DFT results

Formula, Case, Theory, Remark, Result
am-Ga2O3, "Ga atom (neighbours O at 1.88, 1.89, 1.90, 2.01 and 2.09 Å; nearest metal Ga at 2.80 Å; 4.26 Å from the defect) at an O vacancy (charge +1; the missing O was bonded to 2 Ga; nearest metals Ga at 1.8 Å, Ga at 1.9 Å, Ga at 2.6 Å, Ga at 3.6 Å and Ga at 3.6 Å)", r²SCAN, a learned potential made the glass; the structure isn't a minimum in HSE06; this form is never the stable one in HSE06, net s spin on the atom (in its PAW sphere) 0.001 electrons; net p spin on the atom (in its PAW sphere) 0.002 electrons; net d spin on the atom (in its PAW sphere) 0.001 electrons
amorphous In-Ga-Zn-O (In:Ga:Zn = 2:1:1), "In atom (neighbours O at 2.14, 2.19, 2.20, 2.22, 2.31 and 2.34 Å; nearest metal In at 3.30 Å; 4.3 Å from the defect) at an O vacancy (charge +1; the missing O was bonded to 3 In and 1 Zn; nearest metals In at 1.9 Å, Zn at 2.2 Å, In at 2.3 Å, In at 2.4 Å and Ga at 3.3 Å)", HSE06 on r²SCAN geometries, a learned potential made the glass; this form is never the stable one in HSE06, net s spin on the atom (in its PAW sphere) 0.003 electrons; net p spin on the atom (in its PAW sphere) 0.002 electrons; net d spin on the atom (in its PAW sphere) 0.001 electrons
low-density a-InGaZnO4 (ρ = 5.53 g/cm³), "O atom (neighbours Ga at 1.80 Å (which has 4 O), Zn at 1.98 Å (4 O), In at 2.06 Å (3 O); 1.76 Å from the defect) at an O vacancy (charge +1; the missing O was bonded to 3 In and 1 Ga; nearest metals Ga at 2.2 Å, In at 2.3 Å, In at 2.4 Å, In at 2.8 Å and In at 3.0 Å)", r²SCAN, a learned potential made the glass; this form is never the stable one in HSE06, net s spin on the atom (in its PAW sphere) 0.004 electrons; net p spin on the atom (in its PAW sphere) 0.063 electrons
amorphous Ga-Zn oxide (Ga:Zn = 1:5), "Zn atom (neighbours O at 1.89, 1.96, 2.06 and 2.15 Å; nearest metal Zn at 2.69 Å; 4.09 Å from the defect) at interstitial H (charge 0; as H on metal; nearest metals Zn at 1.6 Å, Zn at 1.7 Å, Zn at 2.6 Å, Zn at 2.7 Å and Ga at 3.3 Å)", r²SCAN, a learned potential made the glass; the structure isn't a minimum in HSE06; this form is never the stable one in HSE06, net s spin on the atom (in its PAW sphere) -0.003 electrons; net p spin on the atom (in its PAW sphere) -0.001 electrons; net d spin on the atom (in its PAW sphere) 0.018 electrons
amorphous Ga-Zn-O with Ga:Zn = 1:2, "Ga atom (neighbours O at 1.87, 1.88, 2.08 and 2.09 Å; nearest metal Zn at 2.85 Å; 1.94 Å from the defect) with the most spin in its sphere at an O vacancy (charge +1; the missing O was bonded to 1 Ga and 3 Zn; nearest metals Ga at 1.9 Å, Zn at 2.2 Å, Zn at 2.3 Å, Zn at 2.5 Å and Zn at 3.5 Å)", r²SCAN, a learned potential made the glass; it may ionize in a larger cell; this form is never the stable one in HSE06, net s spin on the atom (in its PAW sphere) 0.129 electrons; net p spin on the atom (in its PAW sphere) 0.088 electrons; net d spin on the atom (in its PAW sphere) 0.002 electrons
amorphous In-Ga-Zn-O (In:Ga:Zn = 1:2:1), "Zn atom (neighbours O at 1.93, 1.93 and 2.08 Å; nearest metal Ga at 2.81 Å; 2.14 Å from the defect) at an O vacancy holding one H (charge 0; as H on metal; the missing O was bonded to 2 Ga and 1 Zn; nearest metals Ga at 1.6 Å, Zn at 2.1 Å, Ga at 2.3 Å, Ga at 3.1 Å and Zn at 3.1 Å)", r²SCAN, a learned potential made the glass; this form is never the stable one in HSE06, net s spin on the atom (in its PAW sphere) 0.050 electrons; net p spin on the atom (in its PAW sphere) 0.052 electrons; net d spin on the atom (in its PAW sphere) 0.012 electrons
amorphous In-Ga-Zn-O (In:Ga:Zn = 2:3:1), "In atom (neighbours O at 2.05, 2.09, 2.17, 2.22 and 2.23 Å; nearest metal Ga at 3.08 Å; 4.29 Å from the defect) at an O vacancy (charge +1; the missing O was bonded to 2 Ga and 1 Zn; nearest metals Ga at 1.8 Å, Ga at 1.8 Å, Zn at 2.7 Å, Ga at 3.5 Å and Zn at 3.5 Å)", HSE06 on r²SCAN geometries, a learned potential made the glass; this form is never the stable one in HSE06, net s spin on the atom (in its PAW sphere) -0.001 electrons; net p spin on the atom (in its PAW sphere) -0.001 electrons; net d spin on the atom (in its PAW sphere) 0.000 electrons
amorphous In-Ga-Zn-O (In:Ga:Zn = 3:1:2), "In atom (neighbours O at 2.07, 2.09, 2.09, 2.30 and 2.37 Å; nearest metal Zn at 2.87 Å; 4.83 Å from the defect) at an O vacancy (charge +1; the missing O was bonded to 3 In and 1 Zn; nearest metals Zn at 1.7 Å, In at 2.1 Å, In at 2.4 Å, In at 2.7 Å and In at 3.4 Å)", r²SCAN, a learned potential made the glass; it may ionize in a larger cell; this form is never the stable one in HSE06, net s spin on the atom (in its PAW sphere) 0.005 electrons; net p spin on the atom (in its PAW sphere) 0.001 electrons; net d spin on the atom (in its PAW sphere) 0.000 electrons
amorphous In-Ga-Zn oxide (In:Ga:Zn = 1:3:2), "O atom (neighbours Ga at 1.85 Å (which has 4 O), Ga at 1.87 Å (3 O), In at 2.19 Å (5 O); 2.65 Å from the defect) at an O vacancy (charge +1; the missing O was bonded to 3 In and 1 Ga; nearest metals Ga at 1.8 Å, In at 2.4 Å, In at 2.5 Å, In at 2.6 Å and Zn at 3.0 Å)", LAK on r²SCAN geometries, a learned potential made the glass; this form is never the stable one in HSE06, net s spin on the atom (in its PAW sphere) 0.007 electrons; net p spin on the atom (in its PAW sphere) 0.045 electrons
amorphous In-Ga-Zn oxide (In:Ga:Zn = 2:1:2), "O atom (neighbours Ga at 1.95 Å (which has 5 O), Zn at 2.08 Å (4 O), In at 2.15 Å (4 O), In at 2.46 Å (6 O); 2.68 Å from the defect) at an O vacancy (charge +1; the missing O was bonded to 1 In, 1 Ga and 1 Zn; nearest metals Ga at 1.7 Å, Zn at 2.0 Å, In at 2.1 Å, In at 3.3 Å and Zn at 3.4 Å)", LAK on r²SCAN geometries, a learned potential made the glass; the structure isn't a minimum in HSE06; this form is never the stable one in HSE06, net s spin on the atom (in its PAW sphere) 0.006 electrons; net p spin on the atom (in its PAW sphere) 0.082 electrons
amorphous In-Ga-Zn oxide (In:Ga:Zn = 1:1:4), "Ga atom (neighbours O at 1.82, 1.84, 1.87 and 1.93 Å; nearest metal Zn at 2.98 Å; 4.17 Å from the defect) at an O vacancy (charge +1; the missing O was bonded to 1 In, 1 Ga and 1 Zn; nearest metals Ga at 1.7 Å, In at 2.1 Å, Zn at 2.4 Å, In at 3.5 Å and In at 3.5 Å)", HSE06 on r²SCAN geometries, a learned potential made the glass; it may ionize in a larger cell; this form is never the stable one in HSE06, net s spin on the atom (in its PAW sphere) 0.003 electrons; net p spin on the atom (in its PAW sphere) 0.003 electrons; net d spin on the atom (in its PAW sphere) 0.001 electrons
amorphous In-Ga-Zn-O (In:Ga:Zn = 4:2:3), "In atom (neighbours O at 2.05, 2.11, 2.11, 2.19 and 2.55 Å; nearest metal Zn at 3.05 Å; 4.22 Å from the defect) at an O vacancy (charge +1; the missing O was bonded to 1 In, 1 Ga and 1 Zn; nearest metals Ga at 1.7 Å, Zn at 1.9 Å, In at 2.1 Å, In at 3.2 Å and Ga at 3.3 Å)", HSE06 on r²SCAN geometries, a learned potential made the glass; this form is never the stable one in HSE06, net s spin on the atom (in its PAW sphere) 0.002 electrons; net p spin on the atom (in its PAW sphere) 0.000 electrons; net d spin on the atom (in its PAW sphere) 0.000 electrons